crystal	space group	method	remark	net magnetization [μ_B/atom]
Fe-Co-Ni compound FeCo<sub>2</sub>Ni	Fm-3m, no. 225	r2SCAN	-	1.78
BiCaOCl<sub>3</sub>	Cmmm, no. 65	r2SCAN+rVV10	-	0.00
CsAlF4	I-42m	PBE	-	0.00
Cr<sub>2</sub>VWO<sub>8</sub> (chromium vanadium tungsten oxide)	C2/m, no. 12	PBE+U	-	0.58
YbScNiSi2	C2/m	r2SCAN	-	0.00
Sr<sub>8</sub>Cu<sub>4</sub>Mn<sub>3</sub>O<sub>20</sub> (strontium copper manganese oxide)	P4/mmm, no. 123	r2SCAN+rVV10	the magnetic order is undecided	0.37
WCoSi (tungsten cobalt silicide)	Cmcm, no. 63	PBE	-	0.00
Tl<sub>4</sub>GeS<sub>4</sub>	Cc, no. 9	r2SCAN+rVV10	-	0.00